First-principles data

r2SCAN predicts that SrSnF<sub>6</sub> (R-3m) has a lowest optical phonon at the zone centre (negative if imaginary) of -67.91 cm⁻¹. LDA predicts that MgSc2Fe (P4/mmm) has a volume of 18.3 Å³ per atom. r2SCAN+D3(BJ) predicts that AgSb<sub>2</sub>Br<sub>12</sub> (P-1) ((001) in-plane biaxial strain of +1.2%) has a volume of 31.0 Å³ per atom. SCAN+rVV10 gives Tl<sub>2</sub>NbO<sub>3</sub>F (I4mm) (uniaxial strain ∥ [100]: -1.5%) a hole mass (harmonic mean over directions) of 1.672 m_e. PET-OMat-S (machine-learned potential) predicts that VWMoPd (I4mm) has a volume of 15.2 Å³ per atom. r2SCAN gives Pt<sub>3</sub>Mn<sub>4</sub> (R3) (P = 20 GPa) (remark: not the ground state) a density of states within about 0.2 eV of the Fermi level of 0.668 states/eV per atom, a spin polarisation near the Fermi level of -12.67 % and a largest spin moment on one atom of 3.858 μB. SCAN predicts that C<sub>2</sub>H<sub>5</sub>O<sub>3</sub>Re (P2<sub>1</sub>/c) (P = 4.5 GPa) has a mean electron mass of 3.76 electron masses. mBEEF predicts that Rh3Ni7 (C2/m) (+2% biaxial strain in the (100) plane) has a density of states within about 0.2 eV of the Fermi level of 0.938 states/eV per atom, a spin polarisation near the Fermi level of -54.47 % and a largest spin moment on one atom of 0.950 μB. r2SCAN predicts that Zr<sub>2</sub>Mo<sub>3</sub>WO<sub>16</sub> (P1) ((001) in-plane biaxial strain of +1%) (remark: doubtful) has a hole mass (harmonic mean over directions) of 2.162 m_e. r2SCAN gives tetragonal scheelite bismuth vanadium tetraoxide ((001) in-plane biaxial strain of -0.8%) a hole mass (harmonic mean over directions) of 1.201 m_e, an energy relative to the unstrained cell of 1.196 meV/atom and a mean in-plane stress, positive in tension of -1.900 GPa. r2SCAN+D3(BJ) gives C10H8BrN3O2 (P21/m) (-1% biaxial strain in the (001) plane) a theoretical smallest direct gap of 2.532 eV. PBEsol+DMFT gives MnPd<sub>2</sub>Pt<sub>9</sub> (P4/mmm) a largest lasting moment of a d shell in the paramagnet of 4.036 μB and a largest instantaneous moment of a d shell of 4.132 μB.